{"compound": "gallium nitride (GaN)", "system": "complex formed by a P substitutional on N and a Fe substitutional on Ga (P_N–Fe_Ga), charge -1, spin 2, about Cs symmetry, nucleus: Ga with 4 N at 1.95 Å, 4.74 Å from the atom with the most spin", "method": "PBEsol on HSE06 geometries", "remark": "the isotropic part lacks core polarization", "⁶⁹Ga isotropic hyperfine coupling [MHz]": 19.4, "axial hyperfine coupling constant b of ⁶⁹Ga (with A∥ = a + 2b) [MHz]": 0.96}